DFT results

amorphous In-Ga-O with In:Ga = 2:1, O atom (bonded to 4 In at 2.12 to 2.25 Å), pristine, quenched model 4 by LAK on r²SCAN geometries (remark: such values missed their lab check; a learned potential made the glass; the sign means little, as η is near 1) => ¹⁷O C_Q -2.40 MHz
amorphous In-Ga-O with In:Ga = 1:5, O atom (bonded to 1 In and 2 Ga; 2.31 Å from the defect) at an O vacancy holding two H (charge 0; as two H on metals; the missing O was bonded to 1 In and 2 Ga; nearest metals Ga at 1.6 Å, Ga at 2.1 Å, In at 2.4 Å, Ga at 3.2 Å and Ga at 3.6 Å) by HSE06 on r²SCAN geometries (remark: such values missed their lab check; a learned potential made the glass) => ¹⁷O C_Q 5.12 MHz
amorphous Ga-Zn oxide (Ga:Zn = 1:1), O atom (bonded to 2 Ga and 1 Zn; 2.70 Å from the defect) at an O vacancy with one H 3.9 Å away (charge -1; as H on metal; the missing O was bonded to 3 Ga; the metals nearest to the vacant site are Ga at 1.3 Å, Ga at 1.5 Å, Zn at 1.8 Å, Zn at 3.2 Å and Zn at 3.3 Å) by LAK on r²SCAN geometries (remark: such values missed their lab check; a learned potential made the glass; metals trap two of the electrons) => ¹⁷O C_Q 2.63 MHz
amorphous In-Ga-O with In:Ga = 1:2, O atom (bonded to 1 In and 2 Ga at 1.86 to 2.25 Å), pristine, quenched model 6 by r²SCAN with semicore states (remark: such values missed their lab check; a learned potential made the glass) => ¹⁷O C_Q 6.02 MHz
amorphous In-Zn oxide (In:Zn = 1:2), O atom (bonded to 3 In and 2 Zn at 2.06 to 2.44 Å), defect-free, quenched sample 7 by LAK on r²SCAN geometries (remark: such values missed their lab check; a learned potential made the glass) => ¹⁷O C_Q 1.18 MHz